Computed values

At the ωB97X-D3(BJ) level, gaseous Ti(SiH3)(CH3)Cl2 shows a permanent dipole moment of 1.67 D.
According to ωB97M-V without VV10//ωB97X-D3(BJ), gaseous BH2(NH3) (name: amminedihydridoboron) (remark: not checked against measurements) has an orientationally averaged static electronic polarizability of 6.26 Å³.
At the GGA-PBEsol level, a 3-atom Ir cluster on Si(100)-(2×1):Cl with one Cl on each dimer atom (most stable isomer identified, with any surface reaction) (remark: the same calculation in r2SCAN+rVV10 missed its lab check; may include a change of the surface itself; an atom lies within the surface; it reacts with the surface, and a lower structure may well be missing) shows a ΔE per atom relative to bulk metal of 1.12 eV and an average binding energy per atom of the supported cluster, free-atom reference (positive = bound) of 7.26 eV.
At the r2SCAN+rVV10//rev-vdW-DF2 level, (CH3)2NNH2 adsorbed on Ir(111) precovered with 9.7 F per nm² (1.03 nm² cell) (remark: the same calculation in rev-vdW-DF2 missed its lab check on clean surfaces) shows an adsorption energy (negative values indicate binding) of -4.25 eV and an adsorption energy relative to that on the clean surface (positive = destabilized) of -2.06 eV.
At the ωB97M-V//ωB97X-D3(BJ) level, the gas-phase dissociative electron attachment e⁻ + GeMe3(NC4H8) → GeMe2(NC4H8) + CH3⁻ (ligand: pyrrolidino) (remark: not checked against measurements) shows a reaction threshold energy from thermochemistry at 0 K of 3.27 eV.
At the PBEsol on HSE06 geometries level, the Pt$_{i}$ defect in quartz (SiO$_2$) in P3$_2$21 (charge +1, spin 1/2, about C2 symmetry, nucleus: Si with 4 O at 1.59 to 1.67 Å, 2.78 Å from the atom with the most spin, mean of 2 alike) shows a spin density integrated over the atom's Voronoi cell of 0.000 electrons.
At the HSE level, Pca2_1 Hf$_{0.5}$Zr$_{0.5}$O$_2$:(Gd,Ce) with 6.25% Gd and 3.12% Ce on the cation sublattice and 1.56% charge-compensating V_O on the O sublattice (no applied stress, random alloy modelled by one Zr$_{15}$Hf$_{14}$Gd$_2$CeO$_{63}$ SQS, single-domain, axis convention: 1 the longest axis, 3 parallel to P on the fluorite-referenced branch) (remark: not checked against measurements) shows a piezoelectric tensor element e33 of -1.19 C/m2, a piezoelectric tensor element e31 of -1.54 C/m2, a piezoelectric tensor element e32 of -1.48 C/m2, a piezoelectric tensor element e15 of -0.21 C/m2 and a piezoelectric tensor element e24 of 0.58 C/m2.
At the r²SCAN level, polar orthorhombic (Pca21) ZrO2 with K on 6.25% of the cation sites and compensating vacancies on 4.69% of the O sites (stress-free, one quasi-random Zr30K2O61 cell) (remark: not checked against measurements; a more distorted form of the stress-free polar phase is lower) shows a lattice parameter a of 5.302 Å, a b-axis lattice constant of 5.061 Å and a lattice constant c of 5.156 Å.
According to r2SCAN+rVV10, a free-standing (011) film of 12 cation layers cut from polar orthorhombic (Pca21) Hf0.5Zr0.5O2 (polar axis c, Hf and Zr in alternate planes, with 3 H2O taken up on each face and 1 × (H⁺ taken off on the positive face and H⁺ added on the negative face) per 37 Å² cell) (remark: not checked against measurements) has an avg. O bond length (O CN = 3, negative polar face) of 2.10 Å, a mean net atomic charge from Bader analysis for oxygen bonded to 3 cations on the face at the negative end of the polarisation of -1.31 e, a mean bond distance of OH with 1 neighboring cation at the surface with negative polarization charge of 2.09 Å, a Bader charge averaged over OH species bonded to 1 cation at the surface with negative bound charge of -0.68 e, a mean distance from OH to its 2 neighboring cations at the surface with negative polarization charge of 2.21 Å and an average Bader charge of OH coordinated to 2 cations on the negatively polarized surface of -0.71 e.
According to a collision-limit estimate on ωB97M(2)//PBE0-D3(BJ), the gas-phase reaction [WH5]2 → 2 WH5 (remark: not checked against measurements; far from the other functionals) has a log10 of the upper-bound first-order rate constant (s⁻¹) in the high-pressure limit at 200 °C of -27.3, a log10 of the upper-bound first-order rate constant (s⁻¹) in the high-pressure limit at 300 °C of -19.2 and a log10 of the upper-bound first-order rate constant (s⁻¹) in the high-pressure limit at 400 °C of -13.5.
According to BEEF-vdW on rev-vdW-DF2 geometries, an ordered monolayer of the phosphonic acid C4H11O3P (R-PO(OH)2 → RPO3H* + ½ H2, R = butyl) on adsorbate-free Au(111) surface (remark: not checked against measurements; without the herringbone reconstruction; a small difference, which magnifies errors) has a grafting energy per additional molecule between grafting densities of 3.43 and 3.92 nm⁻² (negative = favourable) of 0.2 eV and a grafting energy per additional molecule between grafting densities of 3.92 and 4.58 nm⁻² (negative = favourable) of -0.2 eV.
According to r2SCAN+rVV10, one H2 molecule in borophosphosilicate glass with three B and two P to 14 Si (modelled as Si28B6P4O75) (at one cell's bottleneck, in a ring of 5 Si, 3 B, 2 P and 10 O atoms, centred 1.93 Å from the nearest atom of the undisturbed glass, closest contact H to O 2.23 Å, at the transition state) (remark: the glass is a bond-switching model) has a q$_{Bader}$(molecule) of 0.00 e, a bond length of the molecule of 0.744 Å, a largest atomic displacement u$_{max}$ (glass atoms only) of 0.46 Å and a glass strain energy of 0.19 eV.
According to scalar-relativistic r2SCAN, a single gas-phase pair of neutral Si and Kr atoms (collision treated classically, repulsive wall only, lowest state found, as a function of relative translational energy) (remark: not checked against measurements) has a transport cross-section σ$_{tr}$ at E = 100 eV of 3.90 Å², a transport cross-section σ$_{tr}$ at E = 300 eV of 2.16 Å², a transport cross-section σ$_{tr}$ at E = 1000 eV of 1.04 Å² and a transport cross-section σ$_{tr}$ at E = 3000 eV of 0.480 Å².
At the transition-state theory on rev-vdW-DF2//r2SCAN+rVV10 level, the reaction O-H* + Ta(NMe2)5 → O-Ta(NMe2)4* + HNMe2 (Ta(NMe2)5 = pentakis(dimethylamido)tantalum) on amorphous HfO2 with 6.7 OH per nm² (1.19 nm² cell, gas at 10 Pa) (remark: this method missed its lab check on sticking probabilities; a lower, reacted state exists; an upper limit; no saddle was found; one patch of a glass that a learned potential made) shows a log10 of the reaction probability per impingement at T = 250 °C of 0.0.
At the r2SCAN+rVV10 level, P21/c ZrO$_2$ co-doped with 6.25% Gd and 6.25% Ga on the cation sublattice, charge-compensated by vacancies on 3.12% of O sites (fully relaxed, single Zr$_{28}$Gd$_2$Ga$_2$O$_{62}$ SQS) shows a monoclinic angle β of 98.5 deg and a cell volume divided by the number of cation sites of 35.18 Å³.
At the HSE level, the Ir$_{B}$ defect in hexagonal BN shows a nearest-neighbour Ir–N distance, charge state -1 of 1.97 Å, an iridium displacement from the lattice site in the -1 charge state of 1.32 Å, a nearest-neighbour Ir–N distance, charge state -2 of 1.99 Å, an iridium displacement from the lattice site in the -2 charge state of 1.01 Å, a nearest-neighbour Ir–N distance, charge state -3 of 2.05 Å and an iridium displacement from the lattice site in the -3 charge state of 1.03 Å.
According to rev-vdW-DF2, the surface reaction MoOI_ads → MoO_ads + I_ads on single-crystal Mo(321) (remark: this method missed its lab check; an earlier saddle may be higher) has an energy barrier for the surface reaction from the adsorbed initial state of 0.11 eV.
At the r2SCAN+rVV10 level, an unsupported (001) thin film of brookite-phase TiO$_2$ with 7 cation layers (hkl relative to a 9.2 Å × 5.4 Å × 5.1 Å cell, unpassivated) (remark: not checked against measurements; the k-mesh can miss a band edge) shows an average ionization potential of the two surfaces of 7.53 eV, a mean electron affinity of the two faces of 4.75 eV and a calculated band gap (counting any surface states) of 2.8 eV.
According to HSE06 on r2SCAN geometries, an O atom (bonded to 1 In and 1 Ga at 1.77 to 1.98 Å) in reduced-density amorphous InGaZnO$_4$ (ρ = 4.75 g cm⁻³) (sample 4, generated by quenching, no defect introduced) (remark: such values missed their lab check; a learned potential made the glass) has a ¹⁷O C_Q of -6.44 MHz.
According to TASK on r2SCAN geometries, ZnO:Ta (P6_3mc, N_Ta = 8.8×10²⁰ cm⁻³, substitutional on 2.08% of the Zn sublattice) (periodic dopant array, charge state q = 0, cell fixed to the undoped r2SCAN lattice, local symmetry 3m, no SOC) (remark: the same calculation in HSE06 missed its lab check) has a BM shift (undoped host, RBA, same electron density n) of 1.097 eV, a rigid-band conductivity effective mass of the pure host at the same free-electron density of 0.432 m_0 and a rigid-band unscreened plasma energy of the pristine host at equal electron density of 1.68 eV.
At the r²SCAN level, an In atom (bonded to 4 O and 1 H; to 5 O without the defect; 2.21 Å from the defect) at an O vacancy holding one H (charge +1; as H on metal; the missing O was bonded to 1 In, 1 Ga and 1 Zn; nearest metals Ga at 1.8 Å, In at 2.3 Å, Zn at 2.6 Å, Ga at 3.3 Å and Zn at 3.5 Å) in In-Ga-Zn oxide (amorphous, 2:1:1 metal atomic ratio) (remark: not checked against measurements; a learned potential made the glass; without the cell's charged background, about 0.2 eV higher per unit of positive charge; with the core hole its sign may differ) shows an initial-state In 1s binding energy relative to the average for indium in the defect-free film of 0.39 eV and an In 1s binding energy shift without final-state effects, relative to the same atom in the absence of the defect of 0.61 eV.
At the RPBE on r2SCAN+rVV10 geometries level, a single W adatom on free-standing graphene containing a reconstructed V2(555-777) divacancy (remark: not checked against measurements; assumes that the spin changes freely) shows a ΔE‡ for passage through the sheet, relative to the landing site of 2.67 eV.
At the HSE06+D3(BJ)//r2SCAN+rVV10 level, a 4-atom Ru cluster on the bare α-MoO$_3$(010) surface (before reaction with the surface) (remark: the same calculation in r2SCAN+rVV10 missed its lab check; an atom lies within the surface; the program warned about an electronic state) shows an energy of the heaped or upright form less the flat-lying form of 0.92 eV.
According to transition-state theory on r2SCAN+rVV10, (2,4-dimethylpentadienyl)(ethylcyclopentadienyl)ruthenium adsorbed on a full inhibitor layer of aniline (bound by aniline → C6H6N* + ½ H2; 1.9 per nm²), less one molecule per cell, on bare Ru(0001) (1.57 nm² cell) (remark: not checked against measurements; with estimated vibrations) has an E$_a$(molecular desorption, 250 °C) in the Arrhenius rate law of 1.56 eV, a log10 of the pre-exponential factor for molecular desorption in s⁻¹ at 250 °C of 18.0, a lg(k$_{des}$/s⁻¹), molecular desorption, T = 150 °C of -0.6, a lg(k$_{des}$/s⁻¹), molecular desorption, T = 250 °C of 2.9 and a lg(k$_{des}$/s⁻¹), molecular desorption, T = 350 °C of 5.3.
According to rev-vdW-DF2, Al(CH$_3$)$_2$F adsorbed on Al-terminated RuAl(100) precovered with 13.0 F per nm² (supercell area of 1.07 nm²) (remark: this method missed its lab check on clean surfaces; the layer rearranges into a higher form than its reference, and a lower one may exist; an adsorbed state may be short-lived) has an adsorption energy (negative values indicate binding) of 0.35 eV and an adsorption energy relative to that on the clean surface (positive = destabilized) of 2.26 eV.
According to HSE, a near-interface dangling-bond defect on a Si atom bonded to three other Si atoms, in Al$_2$O$_3$/SiO$_2$ on (001) silicon (0.7 Å from the bottom SiO$_2$/Si(001) interface (interface 4), on the Si side) (remark: one site in one model; this method failed its lab check) has an effective Hubbard correlation energy U of the defect at charge 0 of 0.89 eV.
At the r²SCAN level, a threefold-coordinated Ga with a dangling bond, bonded to two As and one O, near the interface of Al$_2$O$_3$ on the Ga-terminated GaAs(001) surface (0.8 Å into the GaAs from interface 1, the upper cation-terminated (001) face of GaAs against Al2O3, total charge 0, reaction: Ga-H + H′2 → Ga-H′ + HH′) (remark: one path at one site in one model; the start was held apart, and is no minimum; not checked against measurements) shows an initial-state energy relative to the isolated neutral passivated site and gas-phase H$_2$ of 1.67 eV.
According to ωB97M-V without VV10//ωB97X-D3(BJ), gaseous Mo(allyl)(CO)2 (name: (allyl)dicarbonylmolybdenum) (remark: a ground state's spin is unsure) has a total dipole moment of 3.77 D.
According to harmonic transition-state theory on r2SCAN+rVV10//rev-vdW-DF2, C$_2$H$_4$* dissociation to 2 CH$_2$* on the Al/Rh termination of RhAl(110) (remark: the same calculation in rev-vdW-DF2 missed its lab check on barriers) has a log10 k$_{fwd}$ (s⁻¹) at 200 °C of -7.1, a log10 k$_{fwd}$ (s⁻¹) at 300 °C of -3.7, a log10 k$_{fwd}$ (s⁻¹) at 400 °C of -1.3, a log10 of the reverse rate coefficient in s⁻¹ per surface site at 300 °C, for unit coverages of the reacting species of 7.2 and a log10 γ at 300 °C, γ = reaction probability per gas-surface collision of -9.2.
At the RPBE//rev-vdW-DF2 level, the Pt(CH$_3$)$_2$* + H* → Pt(CH$_3$)* + CH$_4$* step on the (111) surface of Pt (remark: this method puts whole depositions too far uphill) shows a surface reaction energy ΔE, each adsorbate in its own cell of -0.15 eV.
At the r2SCAN+rVV10 level, the band of the Al-O stretch of OH bonded to two Al (one mode per cell) at the reacting site after the step O-H* + MoF6 → O-MoF5* + HF on surface-hydroxylated α-Al$_2$O$_3$(0001) with bridge-bonded OH at an areal density of 15.3 nm⁻² (1.4 nm² surface cell) (remark: not checked against measurements; the product may have lower forms; less sure, as it couples to atoms that were held) shows a per-cell infrared absorption intensity for light polarized normal to the surface of 1.7 km/mol.
According to rev-vdW-DF2, the reaction 55 TiAl(s) + Ti(N(CH3)2)3Cp(g) → 55/2 TiAl2(s) + 3 Ti2N(s) + 23/2 TiH2(s) + 11 TiC(s) (remark: this method missed its lab check, putting depositions too far uphill) has a ZPE-uncorrected reaction energy (electronic energies only) of -38.17 eV, a thermodynamic driving force as ΔG of reaction at 200 °C, each gas at 1 bar of -36.64 eV, a thermodynamic driving force as ΔG of reaction at 300 °C, each gas at 1 bar of -35.91 eV and a thermodynamic driving force as ΔG of reaction at 400 °C, each gas at 1 bar of -35.22 eV.